r2SCAN run on Pt2AuIn2 [P4/mbm] finished: reflectivity for light of wavelength 450 nm = 54 %, reflectivity for light of wavelength 550 nm = 62 %, reflectivity for light of wavelength 633 nm = 61 %, reflectivity for light of wavelength 650 nm = 62 %
r2SCAN run on Zr₂Pd₉Cu [P4/mmm] finished: Vzz(Zr) = -0.27 ×10²¹ V/m², Zr-site field-gradient asymmetry parameter = 0.00, abs(CQ) for Zr = 1.13 MHz, highest nuclear quadrupole resonance frequency of zirconium = 0.339 MHz, Vzz(Cu) = 0.42 ×10²¹ V/m², Cu-site field-gradient asymmetry parameter = 0.00
r2SCAN run on Nb2Pd9Bi [P4/mmm] finished: electronic density of states N(EF) with SO coupling = 0.59 per eV per atom
r2SCAN run on NaYF4 [P4/mmm] finished: shortest Y–F distance = 2.28 angstrom, shortest Na–F distance = 2.39 angstrom
r2SCAN+rVV10 run on Cs₂GeO₂S [C2/m] finished: electron density-of-states effective mass = 0.42 m₀, conduction band effective density of states Nc at 300 K = 6.9e+18 cm^-3, energy separation to the next conduction band = 1.52 eV, hole effective mass = 3.7 m₀, hole density-of-states effective mass = 6.3 m₀, effective density of states in the valence band at 300 K = 3.9e+20 cm^-3
r2SCAN run on CrMn₂C [P2₁/m] finished: partial DOS of Cr 3d states at EF per eV and Cr atom = 0.34, partial DOS of Mn 3d states at EF per eV and Mn atom = 0.36, partial DOS of C 2p states at EF per eV and C atom = 0.066
r2SCAN shifted to the HSE06 gap run on Na₃GaH₆ [Cmc2₁] finished: refractive index along the a axis at 589 nm = 1.66, real part of the refractive index for E ∥ b at 589 nm = 1.67, index of refraction along c at a wavelength of 589 nm = 1.64
r2SCAN run on Sc2ZrCuO [P4/mmm] finished: average Sc Bader charge = 1.36 e, average Zr Bader charge = 1.06 e, average Cu Bader charge = -2.18 e, average O Bader charge = -1.60 e
r2SCAN+rVV10 run on Ba₃AcInS₆ [R3̄c] finished: formation energy = -2.14 eV per atom
r2SCAN run on Mg2Ag5Zn [Pbam] finished: reflectivity for light of wavelength 450 nm = 72 %, reflectivity for light of wavelength 550 nm = 69 %, reflectivity for light of wavelength 633 nm = 77 %, reflectivity for light of wavelength 650 nm = 80 %
r2SCAN+rVV10 run on Na₄Sc₃CrTe₈ [R3̄m] finished: energy offset ΔE to the next same-spin valence band = 0.00 eV
r2SCAN+rVV10 shifted to the HSE06 gap run on Y₇Cu₃Te₁₂ [P1] finished: calculated onset–gap separation (E_onset − E_gap) = 0.92 eV, direct absorption edge (α = 10 μm⁻¹) = 2.13 eV, α_direct at λ = 589 nm = 8.0 per μm, photovoltaic efficiency limit of a 0.5 μm film from direct optical transitions = 11.2 %
r2SCAN + SOC run on La₂AgPtO₆ [C2/m] finished: orbital moment of Ag with magnetisation in the [0 1 −0.03] direction = 0.018 Bohr magnetons, orbital moment of Ag with magnetisation in the [−0.50 0.03 1] direction = 0.039 Bohr magnetons
r2SCAN run on Ba₂InAl₄Ge₃ [P4̄m2] finished: real dielectric function ε1(633 nm) = 3.3, Im(ε) at 633 nm = 22
r2SCAN run on Y2RhZn16 [R3m] finished: Y 4d electron count per atom (filled states) = 2.9, yttrium 4d band centre (filled states only, Fermi level at zero) = -2.12 eV, Rh 4d electron count per atom (filled states) = 8.8, rhodium 4d band centre (filled states only, Fermi level at zero) = -2.22 eV, Zn 3d electron count per atom (filled states) = 10, zinc 3d band centre (filled states only, Fermi level at zero) = -7.70 eV
r2SCAN run on K₃Na₂NpO₆ [C2/m] finished: hole effective mass along a direction 3° from [101] = 4.5 m₀, m*h,b = 6.2 m₀, hole effective mass along a direction 6° from [101̄] = 11 m₀
r2SCAN+rVV10 run on C₃₂H₂₈N₆NiO₄ [P1̄] finished: opposite-spin valence band edge below the VBM = 0.52 eV, E_CBM(opposite spin) − E_CBM = 0.10 eV
r2SCAN run on HfNb₃Ga₂C₂ [P3m1] finished: formation energy = -0.67 eV per atom
r2SCAN+rVV10 shifted to the HSE06 gap run on ordered Cs₀.₅K₁.₅NaAs [P3m1] finished: long-wavelength refractive index = 2.57, high-frequency dielectric constant = 6.61, index of refraction n for 589 nm light = 3.41, long-wavelength Δn = 0.043, 589 nm birefringence = 0.173, direct absorption edge (α = 1 μm⁻¹) = 1.02 eV
HSE06 run on RbCuPdF₅ [Pnma] finished: calculated band gap Eg = 3.05 eV
r2SCAN+rVV10 shifted to the HSE06 gap run on NaNpCl6 [C2/m] finished: calculated onset–gap separation (E_onset − E_gap) = 0.11 eV, direct absorption edge (α = 10 μm⁻¹) = 3.31 eV, α_direct at λ = 589 nm = 0.00 per μm, photovoltaic efficiency limit of a 0.5 μm film from direct optical transitions = 8.6 %
r2SCAN+rVV10 run on BaAg₂Sb₂ [I4/mmm] finished: electronic density of states N(EF) with SO coupling = 0.36 per eV per atom
r2SCAN+rVV10 run on Sr₈Bi₅Se [I4̄] finished: mean Sr Bader volume = 21.9 Å3, mean Bi Bader volume = 56.1 Å3, mean Se Bader volume = 44.9 Å3
r2SCAN+rVV10 run on ordered KI₀.₂Br₀.₈ [I4/mmm] finished: average K Bader charge = 0.84 e, average I Bader charge = -0.80 e, average Br Bader charge = -0.84 e